Tb$_{3}$Si$_{2}$S$_{8}$I in C2/c by DFT-r2SCAN => average ħω_LO 25 meV
perovskite strontium hafnium sulfide by DFT-r2SCAN => average ħω_LO 36 meV
BiBa$_{6}$P$_{3}$ in P2$_{1}$/m by r²SCAN+rVV10 and r²SCAN => average ħω_LO 22 meV
DyAlO3 in Pnma by DFT-r2SCAN => average ħω_LO 78 meV
InMg$_{2}$AgTe$_{4}$ in I-42m by r²SCAN+rVV10 and r²SCAN => average ħω_LO 26 meV
GaGeSbSe in P3m1 by r²SCAN+rVV10 and r²SCAN => average ħω_LO 26 meV
AuLa$_{3}$SiSe$_{7}$ in P6$_{3}$ by r²SCAN+rVV10 and r²SCAN => average ħω_LO 23 meV
CoBi$_{3}$O$_{7}$ in Ama2 by r²SCAN+U => average ħω_LO 45 meV
4H-SiC in P63mc by DFT-r2SCAN => average ħω_LO 121 meV
TaCu$_{3}$TeSe$_{3}$ in R3m by DFT-r2SCAN => average ħω_LO 28 meV
hexagonal lithium iodide by r²SCAN+rVV10 and r²SCAN => average ħω_LO 42 meV
SrLaTa2O3N3 in P1 by DFT-r2SCAN => average ħω_LO 68 meV
Ge2SeS in R3m by r²SCAN+rVV10 and r²SCAN => average ħω_LO 32 meV
Ag$_{2}$AsPS$_{4}$ in P1 by r²SCAN+rVV10 and r²SCAN => average ħω_LO 27 meV
SnCuDy$_{3}$S$_{7}$ in P6$_{3}$ by DFT-r2SCAN => average ħω_LO 32 meV
AgLaSrTe$_{2}$Se in Cmcm by r²SCAN+rVV10 and r²SCAN => average ħω_LO 20 meV